Computed values

PET-MAD gives the (101) surface plane of MgIrGe (space group Pnma, orthorhombic) an adsorption energy of whole CH4 by a learned potential, which relaxed the structures of -0.27 eV and an energy of CH4's fragments side by side by a learned potential, which relaxed the structures of 0.01 eV.